DFT results

Calculations on CH3O on Si-terminated tetragonal MoSi2(112) with rev-vdW-DF2 (remark: this method missed its lab check) yield a formation energy referenced to gas-phase CH4, H2O and H2 of -0.33 eV.
With r2SCAN on r2SCAN+rVV10 geometries, we obtain for reacted Al(NMe2)3 (turned into C6H19AlN3 (with H from the slab, on O)) on α-cristobalite SiO2(101) with 4.9 single silanols per nm² (coverage 0.61 per nm²) (remark: other products may be lower) a change in the vacuum energy level from the adsorbate-free to the adsorbate-covered surface of -0.83 eV.
With r2SCAN+rVV10, we obtain for wurtzite ZnO with Mg on 50% of the cation sites ((0001) film at +2% biaxial strain, one quasi-random Zn24Mg24O48 cell) a mass density of 4.260 g/cm3, an effective polar-mode frequency perpendicular to the c-axis of 451 1/cm and an effective polar-mode frequency along the c-axis of 385 1/cm.
With r2SCAN-D4//ωB97X-D3(BJ), we obtain for the gas-phase silylation reaction NbBr5 + SiH4 → Nb(SiH3)Br4 + HBr (remark: not checked against measurements) a ΔH‡ (298 K, singlet path, vs. separated reactants) of 109.2 kJ mol⁻¹.
Calculations on an O atom (bonded to 2 In and 1 Zn; to 2 In and 2 Zn without the defect; 2.70 Å from the defect) at interstitial H (charge -1; as H on metal; nearest metals Zn at 1.6 Å, Zn at 1.7 Å, Zn at 2.7 Å, Zn at 2.7 Å and Zn at 2.8 Å) in amorphous indium-zinc oxide (1:5 In:Zn) with HSE06 on r2SCAN geometries (remark: such values missed their lab check; a learned potential made the glass; usually not the lowest form at this charge; the sign means little, as η is near 1) yield a nuclear quadrupole coupling constant C_Q of ¹⁷O of 4.64 MHz.
Calculations on perovskite-type NdAlO3 (zero-stress R-3c structure, a_pc ≤ b_pc ≤ c_pc, single domain, fixed strain, T = 0 K) with r2SCAN+rVV10 with PBEsol's Born charges and ε∞ (remark: functionals give different space groups) yield a static relative permittivity along the a axis of 22.9, a static permittivity ε_b of 23.0 and a c-axis static dielectric constant of 23.0.
With PBEsol + Boltzmann transport with a constant relaxation time, we obtain for NbPtGe in Pnma (r2SCAN structure, axes b < a < c) (remark: the same calculation in r2SCAN missed its lab check on Hall coefficients for a constant mean free path) a low-field ordinary Hall constant at 295 K for a field applied along the a direction (positive if hole-like) of -4.55 ×10⁻¹⁰ m³/C, an ordinary R_H at 295 K (H ∥ b, low-field limit, negative if electron-like) of -7.56 ×10⁻¹⁰ m³/C, a low-field ordinary Hall coefficient R_H at 295 K for B ∥ c of -1.91 ×10⁻¹⁰ m³/C and a directional mean of the ordinary Hall coefficient for ω_cτ ≪ 1 at 295 K (R_H < 0 for electrons) of -4.67 ×10⁻¹⁰ m³/C.
Calculations on a Ga atom (with a share of the trapped electrons; neighbours O at 1.90, 1.91 and 1.93 Å; nearest metal Zn at 2.38 Å; 2.76 Å from the defect) at interstitial H (charge -1; as a hydroxyl; nearest metals Zn at 2.5 Å, Ga at 2.7 Å, Ga at 2.8 Å, Zn at 2.8 Å and In at 2.9 Å) in amorphous InGaZnO4 quenched at 3 K/ps with LAK ΔSCF on r2SCAN geometries (remark: not checked against measurements; a learned potential made the glass; metals trap two of the electrons, and in HSE06 such forms are almost never as stable as charge +1; without the cell's charged background, about 0.2 eV higher per unit of positive charge) yield a Ga 2p chemical shift in binding energy, referenced to the average of all Ga sites in the defect-free film of -0.71 eV.
With transition-state theory on optB88-vdW//r2SCAN+rVV10, we obtain for SiCl4 adsorbed on Cl-capped silicon (100)-(2×1) surface, one Cl on each atom of the dimers (1.18 nm² surface unit cell) (remark: not checked against measurements) a log10[k_des,mol (s⁻¹)] at 150 °C of 12.4 and a log10[k_des,mol (s⁻¹)] at 250 °C of 13.0.
With r2SCAN+rVV10//rev-vdW-DF2, we obtain for loss of one H atom from adsorbed CH3N(CH2)CHCH(CH3)O to the surface, forming CH3CH(O)CHN(CH2)CH2* and H*, on Si-terminated NiSi2(111) (remark: the same calculation in rev-vdW-DF2 missed its lab check; the barrier may be too low, as DFT didn't follow the whole path) a reaction barrier measured from the adsorbed reactant of 0.83 eV.
With rev-vdW-DF2, we obtain for the CHNH2 adsorbate on the Ni/Si-terminated NiSi(111) facet (remark: this method missed its lab check) a formation energy referenced to gas-phase CH4, NH3 and H2 of 0.41 eV.
With CCSD(T)//ωB97X-D3(BJ), we obtain for the gas-phase silylation reaction SiBr4 + Si2H6 → SiH3SiBr3 + SiH3Br (remark: not checked against measurements; its basis overbinds saddles with such heavy atoms, so the barrier is probably too low) a ΔH‡ (298 K, singlet path, vs. separated reactants) of 267.2 kJ mol⁻¹.
With r2SCAN on HSE06 geometries, we obtain for interstitial O next to interstitial O in 4H-SiC in P63mc (4H polytype, charge -1, spin 1/2, about C1 symmetry, nucleus: C with 4 Si at 1.86 to 1.90 Å, 2.92 Å from the atom with the most spin) (remark: this charge is never the stable one; in a test radical the isotropic part was over 25% off the all-electron value) an isotropic HFCC for ¹³C of 11.5 MHz and a dipolar ¹³C hyperfine coupling constant T (A∥ = a_iso + 2T) of 3.66 MHz.
With HSE06 on r2SCAN+rVV10 geometries, we obtain for a free-standing (110) slab of cubic (Fm-3m) HfO2 with 5 cation layers (uncovered surfaces, symmetry kept fixed) (remark: not checked against measurements; keeps its phase only while its symmetry is held) a surface energy (mean of both faces) of 1.60 J/m^2, an energy with respect to the bulk monoclinic (P21/c) phase of 955.5 meV per cation and an abs(E_vac(top face) − E_vac(bottom face)) of 0.00 eV.
With B3LYP-D4/C-PCM, we obtain for the second intermediate in the aqueous cleavage of the Si-Si bond of Si(OSiH3)(SiH3)2-SiH3 (a cluster model of silicon under its native oxide) by water (3 further explicit waters, in pure water, associative path; at this point: with the bond broken and a new group on the center) a Si–Si_LG distance (LG: leaving group) of 4.060 angstrom.
With LDA, we obtain for polar orthorhombic Hf0.5Zr0.5O2 (space group 29) with cation-site Cd at 6.25% and compensating O vacancies on 3.12% of the O sublattice (at zero stress, single quasirandom Hf15Zr15Cd2O62 supercell without domain walls, tensor axes: 1 long axis, 3 along P (P = 0 in fluorite)) (remark: not checked against measurements) a d33 piezoelectric coefficient of -2.5 pm/V, a d31 piezoelectric coefficient of 0.4 pm/V, a d32 piezoelectric coefficient of -3.1 pm/V, a d15 piezoelectric coefficient of -0.1 pm/V, a d24 piezoelectric coefficient of 8.2 pm/V and an effective d33,f of a film clamped by its substrate, along c of -3.49 pm/V.
Calculations on the reaction Ru(EtCp)2 → C14H17Ru* + H* (by C-H scission; Ru(EtCp)2 = bis(ethylcyclopentadienyl)ruthenium) at a full inhibitor layer of acetic acid (bound by AcOH + OH* → C2H3O2* + H2O; 5.7 per nm²) on native oxide of Co metal (wurtzite CoO(0001) model, 5.7 bridging OH groups per nm²) (1.40 nm² surface unit cell) with HSE06-D3(BJ)//r2SCAN+rVV10 (remark: not checked against measurements; a higher saddle may lie on the way) yield a ΔE‡ relative to the separated reactants of 2.29 eV, a barrier height measured from the adsorbed state of 2.93 eV and a change in transition-state energy on inhibition, inhibited minus uninhibited, most favourable site on each surface of 2.15 eV.
With transition-state theory on ωB97M-V//r2SCAN+rVV10, we obtain for the reaction BuPO3H2 → O2P(OH)Bu* + H* (by O-H scission; BuPO3H2 = butylphosphonic acid) on amorphous Al2O3 with 7.2 OH per nm² (1.11 nm² cell, gas at 10 Pa) (remark: r2SCAN+rVV10 missed its lab check on sticking probabilities; one patch of a glass that a learned potential made; other bonds change too; the product can fall back, so it assumes a further step that takes 1 s; the slab has a lower form; with estimated vibrations) a log10 of net reaction events per site per second at 150 °C, disregarding competing reactions of -0.9, a log10 of net reaction events per site per second at 250 °C, disregarding competing reactions of -0.3, a log10 of net reaction events per site per second at 350 °C, disregarding competing reactions of 0.1 and a log10 of net reaction events per site per second at 450 °C, disregarding competing reactions of -0.1.
Calculations on Cu-site Pt impurity at the edge dislocation (b = 1/2⟨110⟩) in Cu in Fm-3m (slip vector 1/2⟨110⟩ on (111), line sense along ⟨112⟩, one defect per 8.7 Å of dislocation length) with GGA-PBEsol yield a shortest bond length of Pt at the dislocation core of 2.51 angstrom, a net charge of Pt at the dislocation core from Löwdin population analysis of -0.26 e, a separation between the most favourable binding site and the centre of the dislocation core of 4.3 angstrom and a percentage excess in Voronoi volume at its preferred site in the pristine core of 5.9 %.
With rev-vdW-DF2, we obtain for the decomposition of CHNH2* to CHNH* and H* on the Sc/Si-terminated (010) surface of ScSi indexed with c < a < b a nitrogen-hydrogen distance in the activated complex (bond being broken) of 1.35 angstrom, a ν_imag of the transition state (magnitude, slab frozen) of 1145 1/cm, a q_ads(TS), net Bader charge of -1.09 e and a ZPE difference between transition state and initial state of -0.25 eV.
With transition-state theory on rev-vdW-DF2//r2SCAN+rVV10, we obtain for the reaction N-H* + HfCp(NMe2)3 → N-Hf(C5H5)(NMe2)2* + HNMe2 (HfCp(NMe2)3 = (cyclopentadienyl)tris(dimethylamido)hafnium) at a full inhibitor layer of benzenethiol (bound by PhSH + NH2* → C6H5S* + NH3; 3.4 per nm²) on amorphous Si3N4 with 4.3 NH2 and 4.3 NH per nm² (1.16 nm² cell, gas at 10 Pa) (remark: not checked against measurements; from a constrained structure, not a true saddle; its edge-sharing tetrahedra may be unusually reactive; one patch of a glass that a learned potential made; the final products' energy is unknown; the slab has a lower form; with estimated vibrations) a log10 of net reaction events per site per second at 150 °C, disregarding competing reactions of -83.3, a log10 of net reaction events per site per second at 250 °C, disregarding competing reactions of -68.2 and a log10 of net reaction events per site per second at 350 °C, disregarding competing reactions of -58.0.
Calculations on substitutional N on the O site in amorphous In-Ga-O (In:Ga = 1:2) (relative to half a molecule each of N2 and O2, electron chemical potential at the CBM, O site originally bonded to Ga at 1.86, 1.87 and 2.06 Å) with DD-PBE0 (remark: a learned potential made the glass; not checked against measurements, and a related check on crystals missed; a single hole may be bound too weakly; one site in one model) yield a formation energy of the defect in the 0 charge state of 4.68 eV.
With r²SCAN, we obtain for slip by 1/2[1-10] on the (110) plane in CdSe in F-43m (remark: not checked against measurements) an unstable stacking energy, atoms relaxed only perpendicular to the fault plane of 608 mJ/m², a fractional slip displacement at the energy maximum, relaxed only along the plane normal of 0.5 and a maximum restoring stress, relaxation along the plane normal only of 4.83 GPa.
With HSE06 on r2SCAN geometries, we obtain for an O atom (bonded to 2 Ga and 1 Zn; 3.28 Å from the defect) at an O vacancy (charge 0; the missing O was bonded to 1 In, 1 Ga and 1 Zn; nearest metals Zn at 1.7 Å, In at 2.0 Å, Ga at 2.6 Å, Zn at 3.2 Å and Ga at 3.6 Å) in amorphous 1:3:2 indium-gallium-zinc oxide (remark: such values missed their lab check; a learned potential made the glass) a nuclear quadrupole coupling constant C_Q of ¹⁷O of 5.81 MHz.
With transition-state theory on optB88-vdW//r2SCAN+rVV10, we obtain for the reaction Hf(NMe2)4 → HfC6H18N3* + C2H6N* (Hf(NMe2)4 = tetrakis(dimethylamido)hafnium) on 0.50 ML O/Mo(110) in the (2×1) phase (3-fold hollow sites) (supercell area 1.12 nm², p_gas = 10 Pa) (remark: r2SCAN+rVV10 missed its lab check on sticking probabilities; no saddle was found; the adsorbed molecule has a nearly broken bond) a base-10 logarithm of the per-site forward rate in s⁻¹ at 250 °C, assuming no reverse reaction of 4.1.
With scalar-relativistic PBE0, we obtain for a neutral Na atom interacting with a neutral Se atom in vacuum (ΔE = E_pair − ΣE_atom, lowest electronic state identified) (remark: not checked against measurements) an interaction energy at a separation of 1.8 Å of 1.513 eV, an interaction energy at a separation of 2 Å of -0.503 eV and an interaction energy at a separation of 2.2 Å of -1.725 eV.
Calculations on the aqueous conversion of [Cu(C3H4N2)(OH)(H2O)3]⁺ (square pyramidal, doublet, ligand bound by 1 ring N, protonated at ring N) to [Cu(C3H4N2)(OH)(H2O)4]⁺ (octahedral, doublet, ligand bound by 1 ring N, protonated at ring N) (balanced by liquid water; ligand, in any protonation state: pyrazole) with ωB97M-V/SMD//B3LYP-D4 with no outer waters (remark: not checked against measurements) yield a standard Gibbs energy change (ΔG°, 25 °C) of 6.6 kJ mol⁻¹.
Calculations on ZrReSi in P-62m (r2SCAN structure) with r²SCAN yield a mean Fermi velocity v_F of 3.90 ×10⁵ m/s.
Calculations on the dissociation of FeOF⁻ into FeO⁻ and F in the gas phase with ωB97M-V//ωB97X-D3(BJ) (remark: not checked against measurements; unsure, as CCSD(T) disagrees; spin-contaminated) yield a D(0 K) of 5.87 eV.
Calculations on an In atom (neighbours O at 2.05, 2.23, 2.27 and 2.30 Å; nearest metal In at 3.10 Å; 1.74 Å from the defect) with the most spin in its sphere at an O vacancy (charge +1; the missing O was bonded to 3 In and 1 Zn; nearest metals In at 1.7 Å, Zn at 2.4 Å, In at 2.7 Å, In at 2.9 Å and In at 2.9 Å) in amorphous indium-zinc oxide (5:1 In:Zn) with r²SCAN (remark: not checked against measurements; a learned potential made the glass; it may ionize in a larger cell; this method's Ga and In couplings were 30 to 70% too small in two measured radicals; the isotropic part lacks core polarization; this form is never the stable one in HSE06) yield an isotropic hyperfine parameter a for In-115 of 3878 MHz, a smallest-magnitude eigenvalue of the In-115 hyperfine matrix of 3826 MHz, an A_mid(¹¹⁵In) (hyperfine principal value of intermediate magnitude) of 3831 MHz and an A_max(¹¹⁵In) (hyperfine principal value of largest magnitude) of 3978 MHz.
With DD-RSH-CAM, we obtain for the H_N defect in ordered Sc0.125Al0.875N in Cm (ordered alloy, Wyckoff 4b, NN: 3 Al + 1 Sc, d_avg = 1.91 Å) (remark: a charge may not be stable) a (+1/+2) CTL above the VBM of 3.43 eV, a (+1/+2) CTL below the CBM of 2.58 eV, a (0/+1) CTL above the VBM of 3.62 eV and a (0/+1) CTL below the CBM of 2.40 eV.
Calculations on a free-standing (112) film of 8 cation layers cut from tetragonal (P42/nmc) ZrO2 (indexed on a 3.6 × 3.6 × 5.2 Å cell, with 3 H2O taken up on each face per 37 Å² cell) with one-shot HSE06 on r2SCAN+rVV10 orbitals and geometries (remark: not checked against measurements) yield an energy of the uncleaved crystal above the bulk monoclinic phase (space group P21/c) of 96.6 meV per cation.